TASK gives IrW2Ti (P4_2/mmc) a density of states within about 0.2 eV of the Fermi level of 0.810 states/eV per atom.

M06-SX gives B2 AlIr (+2.25% biaxial strain in the (110) plane) a density of states within about 0.2 eV of the Fermi level of 0.135 states/eV per atom, an energy relative to the unstrained cell of 15.33 meV/atom and a mean in-plane stress, positive in tension of 6.897 GPa.

MS0 predicts that Ti3S2Se4 (P3m1) has a density of states within about 0.2 eV of the Fermi level of 0.167 states/eV per atom.

HSE06 gives D019 InTi3 a density of states within about 0.2 eV of the Fermi level of 0.480 states/eV per atom.